According to optB88-vdW//rev-vdW-DF2, H loss from cyclo[C(O)CCH₂CHCHCHCHCH]* to the surface, giving cyclo[C(O)CCH₂CHCHCCHCH]* + H*, on Rh(100) (remark: the same calculation in rev-vdW-DF2 missed its lab check) has an activation barrier from the adsorbed reactant of 0.52 eV.